Computed values

DFT (PBEsol) gives Cd2Fe3Si in R-3m an average volume per atom of 13.8 Å^3/atom.